Computed values

a stack of α-In2Se3 (fourfold side up), α-In2Se3 (fourfold side down) and α-In2Se3 (fourfold side down) (bottom to top) in AcBbA BaAcB AbBcA stacking, sites lettered from the bottom, anions in capitals
functional: rev-vdW-DF2 with spin-orbit coupling
remark: not checked against measurements; rough, as the gap is nearly or fully closed
vacuum-aligned VBM (top-side vacuum, at fractional distance 0.30 from Γ to M): -6.458 eV
proportion of the valence-band-edge state localised in layer 1 from the bottom: 0.00 %
proportion of the valence-band-edge state localised in layer 2 from the bottom: 0.00 %
proportion of the valence-band-edge state localised in layer 3 from the bottom: 100 %
CBM at 0.08 of Γ→K vs. vacuum (top surface): -6.470 eV
layer-resolved CBM weight (layer 1, numbered bottom to top): 3 %